First-principles data

Formula, Space group, Theory, Remark, Result
NaB(OH)4, P212121, DFT (r2SCAN), signs depend on the cell's orientation, second-harmonic coefficient (d14) -0.12 pm/V
Ag2BiAlS4, "Pmn2_1, orthorhombic", DFT (r2SCAN), signs depend on the cell's orientation, second-harmonic coefficient (d33) 26.4 pm/V; second-harmonic coefficient (d31) -22.7 pm/V; second-harmonic coefficient (d32) -11.2 pm/V
CaAg2SiS4, "I222, orthorhombic", DFT (r2SCAN), signs depend on the cell's orientation, second-harmonic coefficient (d14) -2.36 pm/V
Sr2MgGe2O7, "P-42_1m, tetragonal", DFT (r2SCAN), signs depend on the cell's orientation, second-harmonic coefficient (d14) 0.16 pm/V
NbN, I41md, DFT (r2SCAN), signs depend on the cell's orientation, second-harmonic coefficient (d31) 188 pm/V; second-harmonic coefficient (d33) 65.1 pm/V
MgGaAlS4, "I-4, tetragonal", DFT (r2SCAN), signs depend on the cell's orientation, second-harmonic coefficient (d14) -7.87 pm/V; second-harmonic coefficient (d31) 0.11 pm/V
BeCdSn2P4, I-4, DFT (r2SCAN), signs depend on the cell's orientation, second-harmonic coefficient (d14) -57.3 pm/V; second-harmonic coefficient (d31) -22.3 pm/V
K2Be2Si6O15, Cmc21, DFT (r2SCAN), signs depend on the cell's orientation, second-harmonic coefficient (d32) 0.12 pm/V; second-harmonic coefficient (d31) -0.02 pm/V; second-harmonic coefficient (d33) 0.01 pm/V
CaB2C6, "Fmm2, orthorhombic", DFT (r2SCAN), signs depend on the cell's orientation, second-harmonic coefficient (d33) -551 pm/V; second-harmonic coefficient (d31) 504 pm/V; second-harmonic coefficient (d32) -4.13 pm/V
LiZn(CO3)(OH), "Pmn2_1, orthorhombic", DFT (r2SCAN), signs depend on the cell's orientation, second-harmonic coefficient (d33) 2.13 pm/V; second-harmonic coefficient (d32) -1.15 pm/V; second-harmonic coefficient (d31) -0.06 pm/V
BiNbO4, Cmc21, DFT (r2SCAN), signs depend on the cell's orientation, second-harmonic coefficient (d33) 18.0 pm/V; second-harmonic coefficient (d31) 8.91 pm/V; second-harmonic coefficient (d32) -2.27 pm/V
Ag2MgSnS4, "I-4, tetragonal", DFT (r2SCAN), signs depend on the cell's orientation, second-harmonic coefficient (d14) 12.2 pm/V; second-harmonic coefficient (d31) -1.79 pm/V